Simulation summary

1. Sc,Ta-codoped polar orthorhombic ZrO2 (Pca2₁) with 12.5% Sc and 12.5% Ta on the cation sites, stress-free, Zr24Sc4Ta4O64 SQS supercell, one configuration: r2SCAN+rVV10 (remark: not checked against measurements) Hill bulk modulus 202 GPa, Hill shear modulus 108 GPa
2. clean Cu(111) surface, Si atom (bonded to 3 H and N, and to 2 Cu of the surface) of intact adsorbed SiH3(NiPr2), surface coverage 1.14 nm⁻²: r2SCAN ΔSCF on r2SCAN+rVV10 geometries (remark: not checked against measurements; at best metastable, as a reacted form is lower) core-level Si 2p3/2 binding-energy shift (relative to Si bonded to 3 H and N in gaseous SiH3(NiPr2), after adding the adsorbate-free surface's work function) -1.10 eV, initial-state part of the Si 2p3/2 shift (relative to Si bonded to 3 H and N in gaseous SiH3(NiPr2), after adding the adsorbate-free surface's work function) 1.91 eV, final-state (screening) part of the Si 2p3/2 shift (relative to Si bonded to 3 H and N in gaseous SiH3(NiPr2), after adding the adsorbate-free surface's work function) -3.01 eV
3. hydroxylated monoclinic HfO2 (-111) facet with 2.3 terminal OH and 2.3 μ-OH groups per nm², C atom (bonded to N and 3 C; one of 2 alike) of intact adsorbed SiH2(NHtBu)2, surface coverage 0.76 nm⁻²: r2SCAN ΔSCF on r2SCAN+rVV10 geometries (remark: not checked against measurements) core-level C 1s binding-energy shift (relative to C bonded to N and 3 C in gaseous SiH2(NHtBu)2) -0.70 eV, initial-state part of the C 1s shift (relative to C bonded to N and 3 C in gaseous SiH2(NHtBu)2) 0.41 eV, final-state (screening) part of the C 1s shift (relative to C bonded to N and 3 C in gaseous SiH2(NHtBu)2) -1.11 eV
4. CH3CH(CH2)CH3 adlayer on the Al/Co-terminated CoAl(110) surface, in-plane cell area 0.91 nm²: rev-vdW-DF2 (remark: not checked against measurements; a forced packing, past saturation) mean formation energy per adsorbate (6.6 per nm², against CH4(g) and H2(g)) 3.53 eV
5. AlEt3 adsorbed on bare Ru(0001), coverage 0.99 × 10¹⁴ cm⁻², molecular state: r2SCAN+rVV10 (remark: this method missed its lab check; partly dissociated, with a bond stretched by over 18%; counts from the monomer, though the vapour can be largely dimers) adsorption energy (negative if bound) -2.96 eV
6. anatase O2Ti, Zn-for-Ti substitution (Zn_{Ti}): DD-RSH-CAM (remark: this charge state isn't settled) distance from the Zn atom to its nearest neighbour, O (charge -2) 2.04 Å, displacement of the Zn atom from the lattice site (charge -2) 0.00 Å
7. low-cristobalite SiO2(101) (single-silanol coverage: 4.9 nm⁻²), loss peak (mostly the O-H stretch of weakly hydrogen-bonded OH bonded to Si) in the infrared difference spectrum (after less before, reacting groups only, field normal to the surface, 20 cm-1 line width) of the step O-H* + GaMe3 → O-GaMe2* + CH4, in-plane cell area of 1.6 nm²: r2SCAN+rVV10 (remark: not checked against measurements; the product may have lower forms) infrared intensity lost (per cell, as that of one line of the same height) 18 km/mol
8. wurtzite GaN with Sr on 4.17% of the cation sites and Ti on 4.17% of the cation sites, stress-free, one quasi-random Ga44Sr2Ti2N48 cell: DFT-HSE06 (remark: not checked against measurements) electromechanical coupling kt² 1.9 %